Compound; Case; Method; Remark; s-like net spin within the atom's PAW radius [electrons]; np↑ − np↓ within the atomic PAW sphere [electrons]; d component of the site-projected spin magnetisation (PAW sphere) [electrons]
amorphous InGaZnO4 of low density (4.75 g/cm³); "Ga atom (neighbours O at 1.84, 1.84, 1.85 and 1.85 Å; nearest metal Ga at 2.88 Å; 5.58 Å from the defect) at an O vacancy (charge +1; the missing O was bonded to 1 In, 1 Ga and 2 Zn; nearest metals Zn at 2.1 Å, Ga at 2.2 Å, In at 2.4 Å, Zn at 2.9 Å and Zn at 2.9 Å)"; r²SCAN; "a learned potential made the glass; this form is never the stable one in HSE06"; 0.004; 0.004; 0.001